First-principles data

[HSE] C in place of Si at the interface of Ag(111) on Si(111), 1.95×10¹⁴ per cm² (remark: an idealized interface; the same calculation in r2SCAN failed its lab check): electron Schottky barrier height = 0.83 eV, p-type Schottky barrier height = 0.32 eV